First-principles data

We ran HSE06, with r2SCAN's spin-orbit correction on Mg4HgZn3Te8 [P-4] (wavelength: 355, thickness: 2000, diameter: 80, bias: 5, gap: HSE06, bands: semilocal) and found that its calculated bandgap of the photodiode absorber is 2.13 eV.
We ran r2SCAN, harmonic on Sr2C3 [I-43d] and found that its r2SCAN frequency of the lowest optical mode at Γ (negative values denote imaginary frequencies) is -79 cm-1, its r2SCAN wavenumber of the highest optical mode at Γ excluding the non-analytical term is 1717 cm-1, its ω_min at cell-doubling q-points (r2SCAN, negative if imaginary) is 8 cm-1, its phonon ω_min (r2SCAN, negative if imaginary, else 0) is -79 cm-1 and its maximum phonon energy ħω_max (r²SCAN) is 1717 cm-1.
When CsHgAlTe3 [P21/c] is calculated with DFT-HSE06, the calculated smallest direct gap is 2.75 eV.
When LiCu2TaTe4 [P-42m] is calculated with DFT-HSE06, the magnetic moment per atom is 0.00 μB/atom.